First-principles data

tetragonal ordered Mg0.5Hg0.25Cd0.25Se [I-42m] / r2SCAN+rVV10 / bulk modulus: 52 GPa
tetragonal Ga2Te5 [I4/m] / r2SCAN+rVV10 / bulk modulus: 24 GPa
Nb4Fe2N [Fd-3m] / r2SCAN / bulk modulus: 211 GPa
rhombohedral Hf3Al4C6 [R-3m] / PBEsol / bulk modulus: 203 GPa
tetragonal CuGeAs2 [I-42d] / r2SCAN+rVV10 / bulk modulus: 79 GPa
Zn2GeON2 [P63mc] / r2SCAN / bulk modulus: 174 GPa
orthorhombic Gd2Ni2Sn [Immm] / r2SCAN+rVV10 / bulk modulus: 95 GPa
hexagonal TiCrAs [P-62m], spin polarization neglected / r2SCAN / bulk modulus: 190 GPa